DFT results

According to r2SCAN+rVV10, the point defect Zn_Pt^0 in intermetallic PtZn7 (Fm-3m) (32-atom cell, Zn-rich growth conditions) has an energy of formation of 0.41 eV.
At the DFT (LDA) level, the (010) face of Ti2Mo2CN (Imm2) (6.3 Å thick layer) (remark: doubtful: it includes the strain energy of another functional's geometry) shows a specific surface energy of 2.42 J/m².
At the DFT (LDA) level, the point defect Co_Pt (site 3 of 4) in intermetallic Ti2Pt9Pd (P4/mmm) (substituted fraction x = 1/18) (remark: doubtful) shows a total magnetic moment per cell of 1.411 μB.
At the DFT (PBEsol) level, a slab model of the (001) surface of intermetallic Mg3PdIn (thickness ≈ 9 Å, indices referred to the ordered cell, Al substituted for the outermost In) (remark: doubtful) shows a DOS within ~0.2 eV of E_F of 0.562 states/eV per atom.
According to hybrid DFT (HSE06), the (100) face of Cs2ReFBr5 (I4mm) (7.5 Å thick layer) (remark: not the ground state) has a specific surface energy of 0.07 J/m².
At the DFT (PBEsol) level, scandium hafnium nitride (Sc4HfN4) (I4/m) shows a volume of 12.6 Å^3/atom.
According to MACE-MPA-0 (machine-learned potential), a neutral Ni-on-P antisite (5-fold site) in Ca2Ni3P4 (P-4m2) (36-atom cell, from the pure elements) has an energy of formation of 1.57 eV.
At the DFT (LDA) level, the point defect Bi_Te (site 2 of 3) in Cd5ZnSe3Te3 (P3m1) (substituted fraction x = 1/9) (remark: doubtful) shows a total magnetic moment per cell of 0.411 μB and a maximum local spin moment of 0.133 μB.
At the DFT (PBEsol) level, the point defect Ir_W^0 (site 3 of 5) in intermetallic W5MoIr5Cu (Pm) (24 atoms per supercell) shows a DOS within ~0.4 eV of E_F of 0.611 states/eV per atom.
According to r2SCAN+D3(BJ), the point defect Bi_S (site 2 of 3) in TiS3 (titanium trisulfide) (P2_1/m) (substituted fraction x = 1/24) has a total magnetic moment per cell of 1.075 μB and a maximum local spin moment of 0.227 μB.
According to PET-OMAD-S (machine-learned potential), intermetallic CaLaRh4In2 (P-6m2) has an enthalpy of formation of -0.43 eV per atom.
According to WC, the (110) face of manganese iron germanide (Mn2FeGe) (F-43m) (4.0 Å thick layer) has a DOS within ~0.2 eV of E_F of 0.847 states/eV per atom, a spin polarisation of the electronic states near the Fermi level of -36.57 % and a maximum local spin moment of 3.855 μB.
At the MACE-MPA-0 (machine-learned potential) level, intermetallic Pt3Ni5 (P4/mmm) shows a lowest ω_opt(Γ) (< 0 if imaginary) of 58.09 cm⁻¹.
At the hybrid DFT (HSE06) level, the (001) face of intermetallic LaRhSn2 (Cmcm) (4.6 Å thick layer) shows a theoretical band gap of 0.00 eV.
At the DFT (PBEsol) level, the (110) face of intermetallic Y4HfRh5 (P4/mmm) (9.4 Å thick layer) shows a work function of 3.68 eV.
According to PET-OMAD-S (machine-learned potential), B5N4P (I-4) has an enthalpy of formation of -0.84 eV per atom.